Task: estimate the r²SCAN + transition-state theory result for interstitial H in amorphous In-Ga-Zn-O with an In:Ga:Zn atomic ratio of 5:1:6 (S1 (162-atom structural model)) (remark: a learned potential made the glass; not checked against measurements).
Answer: hydrogen/deuterium diffusion coefficient ratio, DH/DD, at 100 °C 1.6, hydrogen/deuterium diffusion coefficient ratio, DH/DD, at 200 °C 1.6 and hydrogen/deuterium diffusion coefficient ratio, DH/DD, at 300 °C 1.6

Q: What does r²SCAN + transition-state theory give for interstitial H in amorphous In-Hf-Zn-O with an In:Hf:Zn atomic ratio of 3:1:2 (S4 (145-atom structural model)) (remark: a learned potential made the glass; not checked against measurements)?
A: The hydrogen/deuterium diffusion coefficient ratio, DH/DD, at 100 °C is 3.9, the hydrogen/deuterium diffusion coefficient ratio, DH/DD, at 200 °C is 2.5, the hydrogen/deuterium diffusion coefficient ratio, DH/DD, at 300 °C is 1.9 and the hydrogen/deuterium diffusion coefficient ratio, DH/DD, at 400 °C is 1.7.

Q: What does r²SCAN + transition-state theory give for interstitial H in amorphous Ga-Zn-O with an Ga/Zn atomic ratio of 2/1 (S8 (168-atom structural model)) (remark: a learned potential made the glass; not checked against measurements)?
A: The hydrogen/deuterium diffusion coefficient ratio, DH/DD, at 100 °C is 1.3, the hydrogen/deuterium diffusion coefficient ratio, DH/DD, at 200 °C is 1.2, the hydrogen/deuterium diffusion coefficient ratio, DH/DD, at 300 °C is 1.1 and the hydrogen/deuterium diffusion coefficient ratio, DH/DD, at 400 °C is 1.1.